Compound; Case; Method; Remark; Result
gas-phase ion-pair formation e⁻ + InMe2(OPh) → InMe(OPh)⁺ + CH3⁻ + e⁻; -; r2SCAN-D4//ωB97X-D3(BJ); not checked against measurements; thermochemical threshold energy at 0 K 9.23 eV
amorphous hydrogenated silicon carbonitride (a-SiCN:H) containing 21 at.% hydrogen (Si₄₆N₃₂C₂₆H₂₈ model); one NO molecule; r2SCAN on r2SCAN+rVV10 geometries; "not checked against measurements; the glass is a bond-switching model; the search can miss sites where the gas takes an electron or reacts; for the intact gas, which may also react with the glass; in some cells the gas is partly an ion, which semilocal DFT favours, or another electronic state may be lower"; solution energy at the lowest site (from the free gas, negative if bound, median over 5 cells) -0.11 eV
pyrrole adsorbed on fluorinated monoclinic HfO2(-111), with 18.3 F per nm²; coverage 0.76 per nm², intact; r2SCAN+rVV10; "the surface is metastable, as it has a lower form; a bond of the surface opens"; "shortest bond from adsorbate C to surface Hf 3.06 Å; shortest hydrogen bond (N-H···F, from the adsorbate's H to the acceptor) 1.96 Å; largest change in C-C bond length on adsorption 0.020 Å; largest change in C-N bond length on adsorption -0.015 Å"
substitutional Sb on the Ga site in freestanding GaS monolayer; -; dielectric-dependent range-separated hybrid r2SCAN; such values missed their lab check; "transition level above valence band (0/-1) 3.12 eV; transition level below conduction band (0/-1) 1.17 eV; transition level relative to the vacuum level (0/-1) -4.22 eV; transition level above valence band (-1/-2) 3.94 eV; transition level below conduction band (-1/-2) 0.35 eV; transition level relative to the vacuum level (-1/-2) -3.40 eV"